At the r²SCAN+D3(BJ) level, orthorhombic silicon(IV) selenide (Ibam) shows a wavenumber of the lowest-lying optical phonon at the Brillouin zone centre (negative if imaginary) of 51.66 cm^-1. According to r²SCAN, hexagonal N₆Nb₅Ta (P6̄2m) has a computed VBM–CBM gap of 0.00 eV. At the PET-MAD-S 1.6 (machine-learned potential) level, a sheet of W2MoS3Se3 (+2.4% uniaxial strain in its plane, at right angles to a shortest lattice vector) shows a strain energy of 6.446 meV per atom and a σ2D (uniaxial, tensile positive) of 2.761 N/m. According to GGA-PBE, orthorhombic Al₅Cu₄Rh₃ (Cmm2) has a N(E) within ~0.4 eV of EF of 0.448 states/eV per atom.